First-principles data

Compound, Symmetry, System, Theory, Result
Hf₃InN₄ (hafnium indium nitride), #221, "Hf-site Zr (ZrHf), 1 out of 24", SevenNet-0 (machine-learned potential), ΔE_sub 0.0 eV
chalcopyrite ZnSiP₂(110) surface, #122, t_film = 9.5 Å, HSE06@PBE, conduction band minimum below the vacuum level 4.4 eV